Computed values

| Compound | Space group | Functional | Volume [Å³/atom] |
|---|---|---|---|
| Ga5Sn3 | P4/mmm | r2SCAN | 21 |
| Au2 Cu2 In3 Sn1 | Pmm2 | r2SCAN | 20 |